Computed values

[DD-PBE0 on HSE06 geometries] ordered Hf₀.₅Zr₀.₅O₂ in #7, Al on the Hf site paired with Ti on the Hf site, polar orthorhombic phase, Hf and Zr in alternate (001) planes, charge -2, spin 1/2, about C1 symmetry, nucleus: Zr with 7 O at 2.05 to 2.24 Å, 3.39 Å from the atom with the most spin (remark: not checked against measurements): quadrupole interaction constant eQV_zz/h for zirconium-91 = 15.7 MHz
[DD-PBE0 on HSE06 geometries] monoclinic ZrO₂ in #14, Ga on the Zr site paired with the O vacancy, charge -2, spin 1/2, on the O site with 3 Zr at a mean 2.09 Å, about C1 symmetry, nucleus: Zr with 6 O at 2.11 to 2.26 Å, with the most spin (remark: not checked against measurements): quadrupole interaction constant eQV_zz/h for zirconium-91 = -48.9 MHz